Computed values

formula & case & functional & remark & result \\
\hline
amorphous In₂O₃ & O atom (bonded to 4 In; 2.89 Å from the defect) at an O vacancy holding one H (charge +1; as H on metal; the missing O was bonded to 3 In; nearest metals In at 1.9 Å, In at 2.3 Å, In at 2.4 Å, In at 3.4 Å and In at 4.0 Å) & r2SCAN meta-GGA & not checked against measurements; a learned potential made the glass; without the cell's charged background, about 0.2 eV higher per unit of positive charge; with the core hole its sign may differ & initial-state chemical shift of the O 1s binding energy from its mean in the defect-free film 0.32 eV; defect-induced initial-state shift in the O 1s binding energy of the same atom 0.35 eV \\
reaction MoH2(cyclo[C(CH2CH2)CHCHCHCH])(EtCp)* → MoH2(EtCp)* + cyclo[C(CH2CH2)CHCHCHCH]* on Mo(110) & - & harmonic transition-state theory on r²SCAN+rVV10//rev-vdW-DF2 & the same calculation in rev-vdW-DF2 missed its lab check on barriers & log10 k_fwd (s⁻¹) at 200 °C 10.4; log10 k_fwd (s⁻¹) at 300 °C 10.9; log10 k_fwd (s⁻¹) at 400 °C 11.2; log10 of the reverse rate constant in s⁻¹ at 300 °C, per site at unit coverages 5.8 \\
amorphous In-Ga-Zn oxide (In:Ga:Zn = 10:1:1) & In atom (bonded to 5 O at 2.05 to 2.37 Å), defect-free, quenched sample 3 & HSE06 on r²SCAN geometries & such values missed their lab check, which had only other elements; a learned potential made the glass & QCC C_Q for In-115 -141 MHz \\
an interstitial O2 molecule in amorphous InGaZnO4 & at a site beside a void where it rests at charge 0 as a triplet O2 molecule, with O bonded to no metal, and O bonded to Zn at 2.46 Å, Fermi level at the conduction band minimum, against O2 gas & DD-PBE0 & a learned potential made the glass; not checked against measurements, and a related check on crystals missed; without dispersion; one site in one model & energy required to form the defect in charge state 0 1.29 eV; energy required to form the defect in charge state -1 -0.40 eV; energy required to form the defect in charge state -2 -1.07 eV \\